| crystal | system | method | site-projected net spin of p character (PAW sphere) [electrons] |
|---|---|---|---|
| m-HfO₂ | complex formed by C replacing O and La replacing Hf, charge +2, spin 1/2, on the O site with 3 Hf at a mean 2.08 Å, about C1 symmetry, nucleus: O with 4 Hf at 2.10 to 2.23 Å, 2.65 Å from the atom with the most spin | HSE06 | 0.012 |